Calculated properties

| Crystal | Case | Theory | Remark | Bader charge of the Ca atom (in the top atomic layer (a covered site)) [e] | Bader charge of the Ca atom (in the top atomic layer (a threefold site)) [e] | Bader charge of the Ca atom (in the third atomic layer) [e] | Bader charge of the Ca atom (in the fifth atomic layer) [e] |
|---|---|---|---|---|---|---|---|
| H-precovered GaN(0001) | neutral Ca atom on Ga's site, H on three top atoms in four, 1.05 nm² cell | r2SCAN+rVV10 | includes a rearrangement of the surface; the polar slab has an unscreened field | 1.53 | 1.56 | 1.46 | 1.45 |